r2SCAN+D3(BJ) gives ZnSb2Se (R3m) a theoretical electronic band gap of 0.3 eV.
r2SCAN meta-GGA gives Zr2CN4 (P-3m1) a CBM effective mass of 0.73 m_e.
GGA-PBEsol predicts that strontium yttrium sulfide (Sr2YS3) (P-3m1) (remark: without LO-TO splitting) has a highest optical phonon frequency at Γ of 276 1/cm.
r2SCAN meta-GGA gives Sc4N2O3 (C2/m) (remark: doubtful) a directionally averaged hole effective mass (harmonic mean) of 3.055 m_e.